1. Ni3Cu2Ge in Cmmm: MACE-MPA-0 (machine-learned potential) (remark: without LO-TO splitting) highest zone-center phonon frequency 243 cm-1
2. tetragonal AgSrO2 in P4/mmm: BEEF-vdW (remark: without LO-TO splitting) highest zone-center phonon frequency 512 cm-1
3. monoclinic AuCaO2 in C2/m: PBEsol (remark: without LO-TO splitting) highest zone-center phonon frequency 588 cm-1
4. tetragonal SrRbAs in P4/nmm: PBEsol (remark: without LO-TO splitting) highest zone-center phonon frequency 157 cm-1